sellaite (MgF₂), point defect Sb(Mg); DD-RSH-CAM (remark: the host's gap may be too wide); (2-/1-) charge transition level above the VBM 11.95 eV; (2-/1-) charge transition level below the CBM 2.26 eV; (3-/2-) charge transition level above the VBM 12.19 eV; (3-/2-) charge transition level below the CBM 2.02 eV; (4-/3-) charge transition level above the VBM 12.92 eV; (4-/3-) charge transition level below the CBM 1.28 eV
NH₃-mediated In–As bond hydrolysis in In(OH)₂(H₂O)–AsH₂ (InAs cluster model) in water, 3 further explicit waters, etchant at 1 mol/L, a path on which the metal first binds the new group; r2SCAN-D4/SMD//B3LYP-D4 (remark: this method missed its lab check; the metal has fewer neighbors than in many solids, so may react far more easily than its film; the metal may hold too few waters; ωB97M-V's barriers on metals are below measured ones); Gibbs free energy barrier at 25 °C (largest rise from the reactants or any preceding minimum) 95.0 kJ mol⁻¹; log10 of the per-bond transition state theory rate in s⁻¹ at 25 °C in 1 M etchant -3.8
S at the Σ5 (210)[001] symmetric tilt grain boundary of Rh (fcc), interstitial, 3.1 solute atoms per nm²; DFT (r2SCAN) (remark: the solute changed the boundary's structure); shortest S–Rh interatomic distance 2.21 angstrom; Bader charge on the sulfur solute -0.30 e; Δδn (normal expansion, relative to clean GB) 0.36 angstrom
ligand-transfer intermediate in the gas-phase reaction YCl₃ + BH₃ → YHCl₂ + BH₂Cl, singlet, with both the old and the new bonds; ωB97X-D3(BJ); B–Cl separation for the bond created by the reaction 1.98 angstrom; Mayer bond order of the new B–Cl bond made by the reaction 0.72
amorphous InGaZnO4 of low density (5.53 g/cm³), In atom (bonded to 5 O at 2.04 to 2.39 Å), defect-free, quenched sample 5; LAK on r2SCAN geometries (remark: such values missed their lab check, which had only other elements; a learned potential made the glass); ¹¹⁵In NMR quadrupolar coupling parameter C_Q 288 MHz
the reaction Ti(N(CH3)2)* → Ti(CH3NCH2)* + H* on Al-terminated Al3Ti(110); harmonic transition-state theory on optB88-vdW//rev-vdW-DF2 (remark: the same calculation in rev-vdW-DF2 missed its lab check on barriers; the barrier may be too low, as DFT didn't follow the whole path); log10 of the reverse rate coefficient in s⁻¹ per surface site at 300 °C, for unit coverages of the reacting species 8.6
otherwise H-covered Si(001)-2×1, reaction SiH3Cl(g) → SiH2Cl* + H* (dissociative adsorption) at the two atoms of one dimer (bare Si and bare Si), 2.36 nm² cell; HSE06-D3(BJ)//r2SCAN+rVV10 with a ωB97M-V cluster correction (remark: r2SCAN+rVV10 missed its lab check on barriers); activation energy with respect to the adsorbed reactant 0.13 eV; TS energy vs. separated reactants -0.33 eV; activation energy of the reverse reaction 2.16 eV
bare β-Si3N4(0001), gain peak (mostly the C-H stretch of CH2 bonded to C and N) in the infrared difference spectrum (after less before, reacting groups only, field normal to the surface, 20 cm-1 line width) of the step Hf(NEtMe)4 → Hf(NEtMe)3* + NEtMe*, 1.5 nm² cell; r2SCAN+rVV10 (remark: such values missed their lab check in r2SCAN+rVV10; the product may have lower forms); harmonic vibrational wavenumber ν̃ 3018 cm-1
Si2N2O in Cmc21, Fe on Si's site, in its lowest form at each charge; DFT (r2SCAN) (remark: the supercell may bias an open shell's anisotropy; not checked against measurements); dE_f/dε for biaxial strain in the (001) plane, tension positive, q = 0 -91 meV/%; slope of defect formation energy vs. axial tensile strain, uniaxial stress in the [100] direction, q = 0 -36 meV/%
wurtzite CoO(0001) with 5.7 bridging OH per nm² (a model of native cobalt oxide), reaction OH* + aniline → NHPh* + H2O, 1.40 nm² cell; HSE06-D3(BJ)//r2SCAN+rVV10 (remark: r2SCAN+rVV10 missed its lab check on barriers; includes a rearrangement of the surface); energy barrier with respect to the adsorbed state 0.65 eV
the gas-phase dissociation C2H5F⁺ → CH3CHF + H⁺, parent molecule: fluoroethane; ωB97M-V//ωB97X-D3(BJ) (remark: not checked against measurements); fragmentation energy at 0 K 6.30 eV
gas-phase dissociation SiH(OEt) → Si(OEt) + H; r2SCAN-D4//ωB97X-D3(BJ) (remark: not checked against measurements); dissociation energy at 0 K 3.03 eV
W on Mo's site beside O on S's site in free-standing monolayer 2H-MoS2; r2SCAN+rVV10 (remark: a lower bound, as the guest's own compounds aren't counted; not checked against measurements); E_f(X⁰) under Mo-rich conditions (μ_W from bulk bcc W, μ_O from gas-phase O₂) -2.59 eV; E_f(X⁰) under S-rich conditions (μ_W from bulk bcc W, μ_O from gas-phase O₂) -3.98 eV
the aqueous cleavage of the Ta-O bond of TaO(OH)2-OTaO(OH)2 (a cluster model of Ta2O5) by HF, 3 further explicit waters, etchant at 1 mol/L, a path on which the metal first binds the new group; ωB97M-V/C-PCM//B3LYP-D4 (remark: this method missed its lab check; the change with temperature is unreliable; the metal has fewer neighbors than in many solids, so may react far more easily than its film; the metal may hold too few waters; ωB97M-V's barriers on metals are below measured ones; forms with a further bridge, which can be much lower, were left out); log10 of the per-bond transition state theory rate in s⁻¹ at 80 °C in 1 M etchant -5.5
isolated neutral Co–Xe diatomic system, lowest electronic state found, spin-unrestricted; scalar-relativistic Hartree-Fock (remark: unlike r2SCAN's); net number of unpaired electrons at 0.35 Å 3; net number of unpaired electrons at 1.6 Å 3; net number of unpaired electrons at 1.8 Å 3; net number of unpaired electrons at 2 Å 3
Mo(NH)Cl₃_ads → MoCl₃_ads + NH_ads on Mo₂N(001) (β phase, Mo/N surface termination); rev-vdW-DF2 (remark: a much lower path may exist); dTS(Mo-N), breaking bond 2.79 angstrom; absolute value of the transition-state imaginary frequency, frozen slab 77 cm-1; net Bader charge of the adsorbate at the transition state -1.68 e; ZPE correction to Ea,fwd -0.03 eV
amorphous In-Ga mixed oxide with a molar In-to-Ga ratio of 1:1, In atom (bonded to 5 O and 1 H; to 6 O without the defect; 2.03 Å from the defect) at interstitial H (charge -1; as H on metal; nearest metals Ga at 1.7 Å, In at 2.0 Å, In at 2.7 Å, Ga at 3.0 Å and In at 3.6 Å); DFT (r2SCAN) (remark: not checked against measurements; a learned potential made the glass; usually not the lowest form at this charge; without the cell's charged background, about 0.2 eV higher per unit of positive charge; with the core hole its sign may differ); initial-state indium 1s core-electron binding energy minus its mean value in the film without defects 0.57 eV; In 1s binding energy shift in the initial-state approximation, relative to the same atom without the defect 0.47 eV
the gas-phase dissociative electron attachment e⁻ + Co(CO)(NO)(PF3) → Co(CO)(PF3) + NO⁻; B2GP-PLYP-D3(BJ)//ωB97X-D3(BJ) (remark: not checked against measurements; the double hybrid and the other functionals disagree); thermochemical threshold at 0 K 0.67 eV
monolayer MoS2 on a polar monolayer of CuGaP2Se6, 2×2 on 1×1 cells, the polar layer strained to fit, the polar layer's dipole away from MoS2, which lies on its side without the Cu; optB86b-vdW (remark: not checked against measurements); VBM relative to the vacuum level above -5.872 eV; conduction-band minimum (CBM) measured from the upper-surface vacuum level -4.964 eV
one Ti atom on free-standing monolayer 1H-MoTe2 with O in place of one Te of the upper face, where it lands from above; r2SCAN+rVV10 (remark: this method missed its lab check); height relative to the layer mid-plane (negative below) 1.15 angstrom
a Ge dangling bond (backed by two Si and one Ge) near the interface of SiO2 on relaxed Si0.5Ge0.5(001), 0.9 Å into the Si0.5Ge0.5 from interface 1, total charge 0, reaction: Ge• + HF → Ge-F + H; HSE06 + transition-state theory with a kT/h prefactor (remark: one path at one site in one model; the released atom ends up bonded, not free; not checked against measurements); log10(kf/s⁻¹) with zero-point energy correction at 125 °C -1.3; log10(kf/s⁻¹) with zero-point energy correction at 400 °C 4.8
wurtzite Al₀.₇₅Sc₀.₂₅N in which Si replaces 2.08% of the cations and C replaces 2.08% of the anions, stress-free, one quasi-random Al35Sc12SiCN47 cell; DFT (r2SCAN) (remark: the same calculation in r2SCAN+rVV10 missed its lab check); electromechanical coupling coefficient k_t² 15.7 %
gas-phase dissociation PH(NMe2) → PH + NMe2; B2GP-PLYP-D3(BJ)//ωB97X-D3(BJ) (remark: not checked against measurements); dissociation energy at 0 K 2.91 eV
Ru(CH₂CHCHCH₂)(CO)₃* + O* → Ru(CO)₃* + CH₂CHCHCH₂O* step on the (0001) surface of Ru; r2SCAN+rVV10//rev-vdW-DF2 (remark: this method puts whole depositions too far uphill); surface reaction energy ΔE, each adsorbate in its own cell 1.01 eV